| formula | system | functional | remark | lowest single-hop barrier (charge +2, the vacancy moves) [eV] |
|---|---|---|---|---|
| an O vacancy in amorphous In-W oxide (In:W = 14:1) | mean over 10 sites with 4 In around the O site | HSE06 | a learned potential made the glass; not checked against measurements | 0.58 |